Relaxed structures from a DFT study of SiCl4 adsorbed on Ni-terminated δ-Ni2Si(100) (axes b < a < c) precovered with 22.9 Ni per nm²

They can include metastable forms and reference structures, such as a clean host or a free molecule. Learned potentials proposed many of the starting structures, and made any amorphous part.

A slab (Cl4Ni72Si25, net moment 9.9 μB), relaxed in rev-vdW-DF2 with the first 32 atoms held:
101
Lattice="10.2355 0 0 -0.551 10.2207 0 0 0 27.5" pbc="T T F"
Ni 0.311 1.679 6
Ni 7.85 4.234 6
Ni 5.154 6.789 6
Ni 2.457 9.344 6
Ni 4.737 0.949 6.646
Ni 2.041 3.504 6.646
Ni 9.58 6.059 6.646
Ni 6.883 8.614 6.646
Si 9.008 0.055 6.872
Si 6.311 2.61 6.872
Si 3.615 5.165 6.872
Si 0.918 7.72 6.872
Si 2.542 1.332 7.232
Si -0.155 3.887 7.232
Si 7.384 6.443 7.232
Si 4.687 8.998 7.232
Ni 8.507 2.226 7.459
Ni 5.81 4.782 7.459
Ni 3.114 7.337 7.459
Ni 0.417 9.892 7.459
Ni 6.777 0.401 8.104
Ni 4.081 2.956 8.104
Ni 1.384 5.511 8.104
Ni 8.923 8.067 8.104
Ni 0.762 2.154 8.508
Ni 8.3 4.709 8.508
Ni 5.604 7.264 8.508
Ni 2.907 9.819 8.508
Ni 9.268 0.329 9.154
Ni 6.571 2.884 9.154
Ni 3.874 5.439 9.154
Ni 1.178 7.994 9.154
Si 4.981 1.206 9.363
Si 2.284 3.761 9.362
Si 9.823 6.316 9.363
Si 7.127 8.872 9.363
Si 8.765 2.498 9.743
Si 6.068 5.051 9.745
Si 3.369 7.609 9.745
Si 0.675 10.165 9.743
Ni 2.788 1.593 10.024
Ni 0.092 4.147 10.024
Ni 7.632 6.703 10.022
Ni 4.934 9.259 10.022
Ni 7.221 0.87 10.547
Ni 9.368 8.535 10.547
Ni 4.523 3.417 10.55
Ni 1.821 5.978 10.55
Ni 0.344 1.712 10.976
Ni 7.883 4.266 10.975
Ni 5.187 6.823 10.967
Ni 2.487 9.379 10.975
Ni 4.727 0.943 11.646
Ni 2.035 3.498 11.645
Ni 9.574 6.049 11.646
Ni 6.872 8.602 11.645
Si 9.011 0.058 11.869
Si 6.318 2.614 11.876
Si 3.62 5.17 11.854
Si 0.922 7.727 11.876
Ni 8.544 2.262 12.327
Ni 5.845 4.82 12.319
Ni 3.15 7.373 12.318
Ni 0.45 9.93 12.328
Si 2.6 1.396 12.446
Si -0.094 3.949 12.447
Si 7.443 6.499 12.447
Si 4.741 9.059 12.448
Ni 6.88 0.507 12.959
Ni 4.2 3.073 12.992
Ni 1.495 5.637 12.992
Ni 9.023 8.175 12.959
Ni 0.575 1.957 13.489
Ni 8.117 4.513 13.487
Ni 5.425 7.075 13.477
Ni 2.721 9.626 13.487
Ni 9.188 0.244 14.126
Ni 6.488 2.796 14.13
Ni 3.792 5.351 14.095
Ni 1.094 7.907 14.13
Ni 2.188 3.66 14.244
Ni 4.896 1.105 14.279
Ni 9.728 6.225 14.279
Ni 7.039 8.779 14.286
Ni 2.703 1.499 14.743
Ni 0.003 4.057 14.744
Ni 8.685 2.415 14.793
Ni 5.987 4.97 14.764
Ni 7.54 6.61 14.757
Ni 3.292 7.523 14.763
Ni 4.846 9.162 14.758
Ni 0.595 10.081 14.794
Ni 7.065 0.705 15.282
Ni 4.346 3.265 15.336
Ni 1.679 5.793 15.336
Ni 9.21 8.37 15.282
Cl 4.212 3.329 17.636
Cl 1.751 5.664 17.637
Cl 4.981 6.603 17.763
Si 3.648 5.199 18.343
Cl 3.532 5.076 20.371

A slab (Cl4Ni72Si25, net moment 9.9 μB), relaxed in rev-vdW-DF2 with the first 32 atoms held:
101
Lattice="10.2355 0 0 -0.551 10.2207 0 0 0 27.5" pbc="T T F"
Ni 0.311 1.679 6
Ni 7.85 4.234 6
Ni 5.154 6.789 6
Ni 2.457 9.344 6
Ni 4.737 0.949 6.646
Ni 2.041 3.504 6.646
Ni 9.58 6.059 6.646
Ni 6.883 8.614 6.646
Si 9.008 0.055 6.872
Si 6.311 2.61 6.872
Si 3.615 5.165 6.872
Si 0.918 7.72 6.872
Si 2.542 1.332 7.232
Si -0.155 3.887 7.232
Si 7.384 6.443 7.232
Si 4.687 8.998 7.232
Ni 8.507 2.226 7.459
Ni 5.81 4.782 7.459
Ni 3.114 7.337 7.459
Ni 0.417 9.892 7.459
Ni 6.777 0.401 8.104
Ni 4.081 2.956 8.104
Ni 1.384 5.511 8.104
Ni 8.923 8.067 8.104
Ni 0.762 2.154 8.508
Ni 8.3 4.709 8.508
Ni 5.604 7.264 8.508
Ni 2.907 9.819 8.508
Ni 9.268 0.329 9.154
Ni 6.571 2.884 9.154
Ni 3.874 5.439 9.154
Ni 1.178 7.994 9.154
Si 4.981 1.206 9.364
Si 2.285 3.761 9.363
Si 9.823 6.316 9.361
Si 7.126 8.872 9.363
Si 8.764 2.499 9.743
Si 6.068 5.053 9.743
Si 3.371 7.607 9.746
Si 0.673 10.164 9.746
Ni 2.788 1.593 10.024
Ni 0.093 4.148 10.023
Ni 7.631 6.703 10.023
Ni 4.935 9.258 10.023
Ni 7.222 0.87 10.546
Ni 4.524 3.425 10.546
Ni 1.826 5.974 10.551
Ni 9.361 8.533 10.55
Ni 0.342 1.715 10.974
Ni 7.884 4.269 10.973
Ni 5.187 6.822 10.974
Ni 2.49 9.379 10.97
Ni 4.726 0.937 11.646
Ni 2.032 3.498 11.647
Ni 9.575 6.055 11.642
Ni 6.877 8.605 11.646
Si 9.012 0.062 11.875
Si 6.315 2.614 11.869
Si 3.621 5.17 11.876
Si 0.923 7.726 11.861
Ni 8.542 2.266 12.324
Ni 5.848 4.819 12.323
Ni 3.15 7.376 12.316
Ni 0.454 9.931 12.315
Si -0.096 3.953 12.443
Si 7.446 6.505 12.445
Si 2.598 1.395 12.454
Si 4.747 9.057 12.453
Ni 6.878 0.512 12.959
Ni 4.186 3.064 12.959
Ni 1.505 5.628 12.992
Ni 9.033 8.195 12.992
Ni 0.579 1.963 13.487
Ni 8.114 4.513 13.484
Ni 5.422 7.072 13.487
Ni 2.728 9.63 13.482
Ni 9.185 0.244 14.129
Ni 6.493 2.802 14.128
Ni 3.793 5.353 14.13
Ni 1.094 7.907 14.102
Ni 9.727 6.216 14.233
Ni 4.894 1.115 14.285
Ni 2.203 3.66 14.281
Ni 7.029 8.785 14.28
Ni 0.01 4.056 14.738
Ni 7.542 6.616 14.74
Ni 2.703 1.495 14.766
Ni 8.688 2.417 14.79
Ni 5.99 4.973 14.789
Ni 3.29 7.527 14.765
Ni 4.841 9.168 14.766
Ni 0.597 10.079 14.763
Ni 7.067 0.709 15.282
Ni 4.372 3.262 15.282
Ni 1.649 5.821 15.335
Ni 9.216 8.35 15.334
Cl 1.675 6.063 17.626
Cl 9.457 8.402 17.624
Cl 8.679 5.131 17.86
Si -0.206 6.547 18.366
Cl -0.038 6.726 20.386

A slab (Cl4Ni72Si25, net moment 9.9 μB), relaxed in rev-vdW-DF2 with the first 32 atoms held:
101
Lattice="10.2355 0 0 -0.551 10.2207 0 0 0 27.5" pbc="T T F"
Ni 0.311 1.679 6
Ni 7.85 4.234 6
Ni 5.154 6.789 6
Ni 2.457 9.344 6
Ni 4.737 0.949 6.646
Ni 2.041 3.504 6.646
Ni 9.58 6.059 6.646
Ni 6.883 8.614 6.646
Si 9.008 0.055 6.872
Si 6.311 2.61 6.872
Si 3.615 5.165 6.872
Si 0.918 7.72 6.872
Si 2.542 1.332 7.232
Si -0.155 3.887 7.232
Si 7.384 6.443 7.232
Si 4.687 8.998 7.232
Ni 8.507 2.226 7.459
Ni 5.81 4.782 7.459
Ni 3.114 7.337 7.459
Ni 0.417 9.892 7.459
Ni 6.777 0.401 8.104
Ni 4.081 2.956 8.104
Ni 1.384 5.511 8.104
Ni 8.923 8.067 8.104
Ni 0.762 2.154 8.508
Ni 8.3 4.709 8.508
Ni 5.604 7.264 8.508
Ni 2.907 9.819 8.508
Ni 9.268 0.329 9.154
Ni 6.571 2.884 9.154
Ni 3.874 5.439 9.154
Ni 1.178 7.994 9.154
Si 4.981 1.206 9.363
Si 2.285 3.761 9.363
Si 9.823 6.317 9.363
Si 7.126 8.871 9.362
Si 8.762 2.499 9.745
Si 6.068 5.054 9.744
Si 3.372 7.608 9.743
Si 0.675 10.162 9.746
Ni 2.79 1.592 10.022
Ni 0.092 4.149 10.021
Ni 7.63 6.703 10.024
Ni 4.935 9.258 10.023
Ni 4.526 3.424 10.547
Ni 1.828 5.981 10.547
Ni 7.214 0.868 10.55
Ni 9.365 8.528 10.55
Ni 0.343 1.714 10.967
Ni 7.881 4.268 10.975
Ni 5.185 6.823 10.976
Ni 2.491 9.375 10.975
Ni 4.732 0.939 11.646
Ni 2.029 3.492 11.645
Ni 9.569 6.053 11.646
Ni 6.878 8.608 11.645
Si 9.013 0.06 11.854
Si 6.316 2.616 11.876
Si 3.618 5.168 11.869
Si 0.925 7.724 11.876
Ni 8.543 2.262 12.321
Ni 5.844 4.821 12.327
Ni 3.15 7.372 12.329
Ni 0.452 9.931 12.316
Si 2.602 1.389 12.448
Si -0.102 3.948 12.447
Si 7.443 6.507 12.447
Si 4.748 9.058 12.444
Ni 6.888 0.526 12.992
Ni 4.181 3.065 12.959
Ni 1.486 5.616 12.959
Ni 9.044 8.185 12.992
Ni 0.584 1.965 13.477
Ni 8.116 4.516 13.487
Ni 5.418 7.068 13.488
Ni 2.725 9.624 13.487
Ni 9.185 0.242 14.095
Ni 6.489 2.797 14.13
Ni 3.795 5.356 14.126
Ni 1.097 7.906 14.13
Ni 7.032 8.77 14.243
Ni 4.885 1.117 14.279
Ni 2.198 3.669 14.287
Ni 9.739 6.216 14.28
Ni 7.546 6.609 14.743
Ni 4.847 9.169 14.741
Ni 2.697 1.501 14.758
Ni 8.686 2.413 14.767
Ni 0.005 4.052 14.757
Ni 5.989 4.971 14.794
Ni 3.294 7.527 14.796
Ni 0.594 10.08 14.761
Ni 7.072 0.683 15.335
Ni 4.369 3.26 15.282
Ni 1.673 5.816 15.281
Ni 9.19 8.377 15.336
Cl 7.133 0.548 17.635
Cl 9.046 8.44 17.634
Cl 0.115 1.503 17.775
Si 9.028 0.087 18.347
Cl 8.35 10.174 20.374

A slab (Cl4Ni72Si25, net moment 9.9 μB), relaxed in rev-vdW-DF2 with the first 32 atoms held:
101
Lattice="10.2355 0 0 -0.551 10.2207 0 0 0 27.5" pbc="T T F"
Ni 0.311 1.679 6
Ni 7.85 4.234 6
Ni 5.154 6.789 6
Ni 2.457 9.344 6
Ni 4.737 0.949 6.646
Ni 2.041 3.504 6.646
Ni 9.58 6.059 6.646
Ni 6.883 8.614 6.646
Si 9.008 0.055 6.872
Si 6.311 2.61 6.872
Si 3.615 5.165 6.872
Si 0.918 7.72 6.872
Si 2.542 1.332 7.232
Si -0.155 3.887 7.232
Si 7.384 6.443 7.232
Si 4.687 8.998 7.232
Ni 8.507 2.226 7.459
Ni 5.81 4.782 7.459
Ni 3.114 7.337 7.459
Ni 0.417 9.892 7.459
Ni 6.777 0.401 8.104
Ni 4.081 2.956 8.104
Ni 1.384 5.511 8.104
Ni 8.923 8.067 8.104
Ni 0.762 2.154 8.508
Ni 8.3 4.709 8.508
Ni 5.604 7.264 8.508
Ni 2.907 9.819 8.508
Ni 9.268 0.329 9.154
Ni 6.571 2.884 9.154
Ni 3.874 5.439 9.154
Ni 1.178 7.994 9.154
Si 4.981 1.206 9.363
Si 2.284 3.761 9.361
Si 9.823 6.316 9.363
Si 7.127 8.872 9.364
Si 8.765 2.498 9.743
Si 6.068 5.052 9.746
Si 3.369 7.608 9.746
Si 0.674 10.164 9.743
Ni 2.789 1.593 10.022
Ni 0.092 4.148 10.023
Ni 7.631 6.703 10.023
Ni 4.934 9.258 10.024
Ni 7.221 0.87 10.546
Ni 9.367 8.535 10.547
Ni 4.522 3.418 10.55
Ni 1.821 5.977 10.55
Ni 0.344 1.713 10.974
Ni 7.883 4.267 10.975
Ni 5.186 6.823 10.97
Ni 2.487 9.38 10.975
Ni 4.728 0.941 11.646
Ni 2.036 3.499 11.642
Ni 9.573 6.049 11.647
Ni 6.871 8.602 11.646
Si 9.011 0.058 11.869
Si 6.317 2.614 11.875
Si 3.619 5.17 11.86
Si 0.922 7.726 11.875
Ni 8.543 2.263 12.324
Ni 5.845 4.819 12.318
Ni 3.15 7.374 12.316
Ni 0.451 9.93 12.325
Si 2.599 1.396 12.443
Si -0.094 3.949 12.445
Si 7.442 6.5 12.453
Si 4.743 9.059 12.454
Ni 6.882 0.508 12.959
Ni 4.2 3.071 12.992
Ni 1.493 5.638 12.992
Ni 9.023 8.176 12.959
Ni 0.573 1.955 13.484
Ni 8.117 4.514 13.487
Ni 5.423 7.073 13.482
Ni 2.723 9.626 13.487
Ni 9.188 0.245 14.128
Ni 6.488 2.796 14.129
Ni 3.79 5.349 14.102
Ni 1.094 7.907 14.129
Ni 2.187 3.658 14.232
Ni 4.898 1.102 14.28
Ni 9.725 6.227 14.28
Ni 7.038 8.779 14.284
Ni 2.705 1.498 14.738
Ni 0.002 4.059 14.739
Ni 8.685 2.415 14.789
Ni 5.985 4.969 14.766
Ni 7.536 6.611 14.765
Ni 3.291 7.521 14.764
Ni 4.847 9.158 14.767
Ni 0.596 10.08 14.79
Ni 7.067 0.705 15.282
Ni 4.344 3.262 15.334
Ni 1.676 5.791 15.334
Ni 9.21 8.372 15.282
Cl 4.367 3.494 17.626
Cl 1.911 5.828 17.625
Cl 1.136 2.555 17.846
Si 2.483 3.971 18.361
Cl 2.645 4.141 20.382

A slab (Cl4Ni72Si25, net moment 9.9 μB), relaxed in rev-vdW-DF2 with the first 32 atoms held:
101
Lattice="10.2355 0 0 -0.551 10.2207 0 0 0 27.5" pbc="T T F"
Ni 0.311 1.679 6
Ni 7.85 4.234 6
Ni 5.154 6.789 6
Ni 2.457 9.344 6
Ni 4.737 0.949 6.646
Ni 2.041 3.504 6.646
Ni 9.58 6.059 6.646
Ni 6.883 8.614 6.646
Si 9.008 0.055 6.872
Si 6.311 2.61 6.872
Si 3.615 5.165 6.872
Si 0.918 7.72 6.872
Si 2.542 1.332 7.232
Si -0.155 3.887 7.232
Si 7.384 6.443 7.232
Si 4.687 8.998 7.232
Ni 8.507 2.226 7.459
Ni 5.81 4.782 7.459
Ni 3.114 7.337 7.459
Ni 0.417 9.892 7.459
Ni 6.777 0.401 8.104
Ni 4.081 2.956 8.104
Ni 1.384 5.511 8.104
Ni 8.923 8.067 8.104
Ni 0.762 2.154 8.508
Ni 8.3 4.709 8.508
Ni 5.604 7.264 8.508
Ni 2.907 9.819 8.508
Ni 9.268 0.329 9.154
Ni 6.571 2.884 9.154
Ni 3.874 5.439 9.154
Ni 1.178 7.994 9.154
Si 4.981 1.206 9.363
Si 2.284 3.761 9.363
Si 9.823 6.316 9.362
Si 7.127 8.871 9.363
Si 8.764 2.499 9.743
Si 6.069 5.053 9.743
Si 3.372 7.607 9.745
Si 0.672 10.164 9.746
Ni 2.788 1.594 10.022
Ni 0.092 4.148 10.023
Ni 7.631 6.703 10.024
Ni 4.936 9.258 10.021
Ni 7.222 0.869 10.547
Ni 4.524 3.426 10.547
Ni 1.827 5.973 10.55
Ni 9.36 8.533 10.55
Ni 0.341 1.714 10.975
Ni 7.882 4.268 10.976
Ni 5.186 6.821 10.975
Ni 2.49 9.379 10.967
Ni 4.726 0.937 11.644
Ni 2.031 3.498 11.646
Ni 9.574 6.054 11.644
Ni 6.878 8.604 11.646
Si 9.012 0.061 11.876
Si 6.314 2.613 11.869
Si 3.621 5.169 11.876
Si 0.923 7.726 11.854
Ni 8.54 2.265 12.328
Ni 5.847 4.817 12.328
Ni 3.148 7.375 12.319
Ni 0.454 9.929 12.317
Si 2.595 1.394 12.448
Si -0.097 3.951 12.445
Si 7.445 6.504 12.446
Si 4.746 9.054 12.447
Ni 6.877 0.509 12.959
Ni 4.184 3.062 12.959
Ni 1.503 5.628 12.991
Ni 9.034 8.193 12.992
Ni 0.577 1.962 13.487
Ni 8.115 4.513 13.488
Ni 5.422 7.069 13.487
Ni 2.729 9.632 13.477
Ni 9.185 0.242 14.13
Ni 6.492 2.801 14.126
Ni 3.792 5.352 14.129
Ni 1.096 7.907 14.094
Ni 9.728 6.216 14.244
Ni 4.894 1.115 14.287
Ni 2.2 3.661 14.279
Ni 7.032 8.782 14.28
Ni 0.007 4.055 14.742
Ni 7.543 6.613 14.743
Ni 2.702 1.497 14.758
Ni 8.686 2.416 14.794
Ni 5.99 4.971 14.794
Ni 3.291 7.526 14.764
Ni 4.844 9.167 14.756
Ni 0.596 10.079 14.762
Ni 7.066 0.705 15.281
Ni 4.369 3.261 15.281
Ni 1.65 5.821 15.335
Ni 9.22 8.35 15.335
Cl 1.516 5.886 17.633
Cl 9.301 8.229 17.635
Cl 2.299 9.156 17.743
Si 0.963 7.76 18.337
Cl 0.855 7.644 20.365
